FrRb4H5 (Immm), (100)-oriented surface, 8.5-Å-thick slab | DFT (PBEsol) | ionization potential (IP): 3.06 eV
Ga2AlP2Sb (Cm), (010) surface, 6.0 Å film | DFT-LDA | calculated minimum vertical band gap: 0.477 eV
TiSi (Cmmm), (010)-oriented surface, 8.3-Å-thick slab | r²SCAN+rVV10 (remark: doubtful: it includes the strain energy of another functional's geometry) | surface energy: 1.43 J m-2
YInGeS4 (P2_1), neutral indium-on-yttrium antisite defect, 28 atoms per supercell, pure elements as reference | r2SCAN meta-GGA (remark: doubtful: it includes the strain energy of another functional's geometry) | formation enthalpy: 4.62 eV
YPdAs (P4/nmm), phosphorus atom occupying an arsenic lattice site, 1 out of 8 | SOGGA | substitutional energy: -0.18 eV
FeRhPdZn (F-43m) | DFT (PBEsol) | lattice constant a: 5.971 angstrom
Y8As3Te4Se (R-3m), neutral tellurium-site vacancy (site 2 of 2), 32 atoms per supercell, pure elements as reference | r2SCAN meta-GGA | formation enthalpy: 3.94 eV
LiInSi2O6 pyroxene, (001)-oriented surface, 10.1-Å-thick slab | r2SCAN meta-GGA | CBM depth below vacuum: 3.95 eV
CaMgAsO4F (C2/c), Bi substituting for Ca, 1 in 4 | HSE06 hybrid DFT | calculated widest band gap in the vicinity of the Fermi level: 3.736 eV | calculated energy gap between occupied and unoccupied states: 2.024 eV | net spin magnetisation per cell: 1 μB | maximum local spin moment: 0.278 μB
B2 RuAl | MS0 | near-Fermi-level density of states (DOS, window half-width ≈ 0.4 eV): 0.734 states/eV per atom
MgCd2Zn3S6 (P31m), (10-10)-oriented surface, 17.6-Å-thick slab | DFT (PBEsol) | surface energy: 0.38 J m-2
Bi3SbS2Te4 (Pm) | PET-OMAD-S+D3(BJ) (machine-learned potential) | ΔH_f: -0.27 eV atom⁻¹
MnRh2Al (Fm-3m), (110)-oriented surface, 4.2-Å-thick slab | r2SCAN meta-GGA | surface energy: 2.13 J m-2
NbCo2Te3 (P2_1/m), 2D form, 1-layer | r²SCAN+rVV10 | electron work function: 4.55 eV
Al2Ga3N3As2 (C2) | DFT (PBEsol) | E_mix (ref. Ga5N3As2 and Al5N3As2, both C2): 23.83 meV per atom | direction-averaged hole mass m_h (harmonic mean): 1.258 m0
W2Ir9Ni (P4/mmm), neutral iridium-on-nickel antisite defect, 48-atom simulation cell | r²SCAN+rVV10 | near-Fermi-level density of states (DOS, window half-width ≈ 0.4 eV): 0.682 states/eV per atom